Calculated properties

When a film of cubic YPt₂ (111) on cubic BeS (110), coincidence cell 2 is calculated with r2SCAN+rVV10, the shortest distance across is 2.25 Å and the interface dipole is -0.815 eV.
We ran r2SCAN+rVV10 on DyIr₃Si₂ (Imma) (partner: Cu(001)) and found that its work of adhesion to Cu(001) by r2SCAN+rVV10 is 2.95 J/m².
We ran r²SCAN on RaLaFe2O5 (P4/mmm) and found that its lead of parallel spins over the best other order is -174 meV per magnetic atom.
When the InₓAl₁₋ₓAs (x = 0.625)/In₀.₁₂₅Ga₀.₈₇₅As₀.₁₂₅Sb₀.₈₇₅ heterojunction grown on InP(001) is calculated with HSE06 with spin–orbit coupling, the electron barrier from the first layer into the second is 0.347 eV, the hole barrier from the first layer into the second is -0.978 eV, the calculated first layer's gap is 1.15 eV and the calculated second layer's gap is 0.517 eV.